## CuMg5 (space group P4/mmm)
DFT (r2SCAN) results
ΔEf: 0.0 eV atom⁻¹

## Ba2RbCl5 (space group Immm)
r2SCAN+rVV10 results
ΔEf: -2.8 eV atom⁻¹

## IrFeHf2 (space group Fm-3m)
DFT (r2SCAN) results
ΔEf: -0.6 eV atom⁻¹

## Fr2NpS4 (space group I4/mmm)
r2SCAN+rVV10 results
ΔEf: -1.4 eV atom⁻¹

## Pt2Hf (space group Cmcm)
DFT (r2SCAN) results
ΔEf: -1.1 eV atom⁻¹

## AlRu4Si3 (space group I4/mmm)
DFT (r2SCAN) results
ΔEf: -0.7 eV atom⁻¹

## ZnSn2O10P2 (space group Fdd2)
DFT (r2SCAN) results
ΔEf: -2.0 eV atom⁻¹

## AuPt2Hf2 (space group P4/mbm)
DFT (r2SCAN) results
ΔEf: -1.0 eV atom⁻¹